Computed values

## TiNa2O3, thin film exposing the (001) face, film thickness ~8 Å
HSEsol results
calculated smallest direct gap: 4.891 eV

## BiMgCs [P4/nmm]
HSE12s results
calculated smallest direct gap: 1.145 eV

## wolframite-type indium vanadate
HSE06 results
calculated smallest direct gap: 3.108 eV

## ordered CdSe0.5Te0.5 [Pmc21], (1 1 0) face, 11.5 Å thick film
HSE06 results
calculated smallest direct gap: 1.987 eV

## laurionite-type HPbOI
HSE06 results
calculated smallest direct gap: 3.786 eV

## AgLaCs2I6 [P-3m1]
r2SCAN results
calculated smallest direct gap: 2.881 eV

## ordered In0.2Al0.8P0.8As0.2 [Imm2], (1 0 0) face, 7.9 Å thick film
HSEsol+SOC results
calculated smallest direct gap: 2.232 eV

## ScCuSe2 [P3m1], (11-20) surface, 11.7 Å film
HSE06 results
calculated smallest direct gap: 2.079 eV

## ordered Cd0.4Zn0.6Se [I-4m2], (1 0 0) face, 4.1 Å thick film
r2SCAN+D3(BJ)-ATM results
calculated smallest direct gap: 2.403 eV

## KAsSeO6 [P312], (11-20) face, 9.7 Å thick film
HSE12s results
calculated smallest direct gap: 4.601 eV

## BeRb4P2, thin film exposing the (11-20) face, about 9 Å thick, orientation given in the ordered crystal's axes, with cadmium in place of the outermost beryllium
HSE06 results
calculated smallest direct gap: 0.831 eV

## ordered ZnS0.25Se0.5Te0.25 [R3m], (11-20) face, 10.0 Å thick film
vdW-DF3-opt2 results
calculated smallest direct gap: 1.423 eV

## AgRbF2 [R-3m]
r2SCAN results
calculated smallest direct gap: 3.913 eV

## cadmium stannate [C2/m], (1 1 0) face, 12.5 Å thick film
HSE06 results
calculated smallest direct gap: 2.253 eV

## La4SSe5 [Immm], (100) surface, 4.3 Å film
HSE06 results
calculated smallest direct gap: 3.298 eV

## magnesium zirconate [R-3], (10-11) face, 8.8 Å thick film
HSE06 results
calculated smallest direct gap: 5.622 eV

## Ag2S3 [Fdd2], (100) surface, 12.0 Å film
HSE06 results
calculated smallest direct gap: 1.955 eV

## PoGa2Se4 [I4/m]
N12-SX results
calculated smallest direct gap: 2.646 eV

## HgNa2K2As2 [R-3m], (11-20) face, 10.6 Å thick film
HSE06 results
calculated smallest direct gap: 1.190 eV

## WYN3 [Cmcm], (0 0 1) face, 6.0 Å thick film
HSE06 results
calculated smallest direct gap: 3.723 eV

## ZrOTe [P4/nmm], 2D form, 2L
HSE06+D3 results
calculated smallest direct gap: 1.613 eV
hole mass (harmonic mean over directions): 0.303 m_e

## CaAl2Se4, (100) film, about 7 Å thick (on the ordered crystal's own axes), with S for the outermost Se
r2SCAN results
calculated smallest direct gap: 3.812 eV

## ordered PbSnSe0.5Te1.5 [R-3m], (10-10) face, 3.8 Å thick film
HSE12 results
calculated smallest direct gap: 0.462 eV

## GaSF [Pnnm], sheet, 1 layer
HSE06+D3 results
calculated smallest direct gap: 5.102 eV

## ordered PtS0.5Se1.5 [Pm], 2D form, 2L
HSE06+D3 results
calculated smallest direct gap: 1.480 eV

## perovskite IrSrO3, (0 0 1) face, 11.0 Å thick film
HSE06 results
calculated smallest direct gap: 0.499 eV

## HfGa2CdO6 [P-3m1], (11-20) face, 5.1 Å thick film
HISS results
calculated smallest direct gap: 4.481 eV

## TaHfScO6 [P42nm]
HSE06 results
calculated smallest direct gap: 5.225 eV

## ordered LaP0.5As0.5 [R-3m]
HSE06 results
remark: doubtful: the gap is so narrow that the bands may be crossed or inverted
calculated smallest direct gap: 0.522 eV

## Sc2Ge2Te5 [Cm], (0 1 0) face, 11.7 Å thick film
r2SCAN results
calculated smallest direct gap: 1.359 eV

## CrMg2SrN4 [Pmn21], (1 1 0) face, 8.8 Å thick film
HISS results
calculated smallest direct gap: 2.716 eV

## TlY2RbS4 [P-6m2], (11-20) face, 4.0 Å thick film
HSE06 results
calculated smallest direct gap: 3.737 eV